Calculated properties

DFT-HSE06 gives orthorhombic AlZr₂HfC (No. 36) a calculated band gap Eg of 0.0 eV.

DFT-r2SCAN predicts that a (110)-oriented surface of cubic ZnMoZrHf (No. 216) (9.3 Å film) has a mean density of states in a window of roughly ±0.2 eV centred on EF of 0.850 states/eV per atom.

DFT-PBEsol predicts that a (100)-oriented surface of tetragonal Al₂ScSi (No. 119) (3.9 Å film) has a mean density of states in a window of roughly ±0.2 eV centred on EF of 0.763 states/eV per atom.

HSE03 predicts that Ca2Mg10Al3Ga (C2) (remark: doubtful: the cell and its end members may not have kept one structure) has an enthalpy of mixing ΔH_mix from the Immm end members CaMg₅Ga₂ and CaMg₅Al₂ of 9.897 meV/atom.

mBEEF gives a (101̄0)-oriented surface of rhombohedral NiAgK₂Br₆ (No. 148) (6.3 Å film) a magnetization M of 0.2 Bohr magnetons per atom.

HSE12 gives the (010) surface of Cr4Ni (Fmmm) (3.9 Å film) (remark: doubtful: it includes the strain energy of another functional's geometry) a surface formation energy of 3.2 J/m^2.

r²SCAN+rVV10 predicts that a neutral As-on-Al antisite (site 1 of 3) in Ga4Al3P4As3 (Imm2) (28-atom cell, from the pure elements) (remark: doubtful: it includes the strain energy of another functional's geometry) has an E_form of 3.0 eV.

WC predicts that monoclinic Zn₄Mg₄TeSSe₆ (No. 8) (remark: doubtful: it includes the strain energy of another functional's geometry) has an enthalpy of mixing ΔH_mix from the R3m end members Mg₂Zn₂SSe₃ and Mg₂Zn₂TeSe₃ of -3.119 meV/atom.

DFT-HSE06 gives silicon substituting for phosphorus (Si_P) in monoclinic K₂P₂O₅F₂ (No. 15) (1 in 8) a calculated max. energy gap near EF of 4.342 eV, a calculated E_LUMO − E_HOMO of 2.578 eV, a total spin magnetic moment of the cell of 1 μ_B and a maximum local spin moment of 0.449 μ_B.

TASK predicts that Al substituting for Hg in MgCdHgTe3 (Cm) (1 in 6) has a calculated max. energy gap near EF of 1.734 eV and a calculated E_LUMO − E_HOMO of 0.000 eV.

rMS-RPBEl gives TaRuFeAl (F-43m) (remark: doubtful: it includes the strain energy of another functional's geometry) a formation energy per atom of -0.6 eV atom⁻¹.

r²SCAN+D3(BJ) predicts that 1T-TaS₂ has a cell parameter a of 3.365 Å, a lattice constant c of 5.923 Å, a ρ_calc of 7.006 g/cm^3, an average distance from each atom to its closest neighbor of 2.465 Å and an average distance from Ta to its 6 nearest neighbors of 2.465 Å. In the lab, it shows a = 3.365 Å (1T) and a density of 7.16 g/cm³ (1s, x-ray).